Computed values

When Ni3SnC (Pm-3m) is calculated with r2SCAN meta-GGA, the occupied Ni d-band center is -2.60 eV.

We ran r²SCAN+rVV10 on 1T-NiTe<sub>2</sub> and found that its occupied Ni d-band center is -2.60 eV.

When Ni2SnP (Pnma) is calculated with r2SCAN meta-GGA, the occupied Ni d-band center is -2.54 eV.

We ran r2SCAN meta-GGA on Ni3ZnB2 (C2/m) and found that its occupied Ni d-band center is -2.62 eV.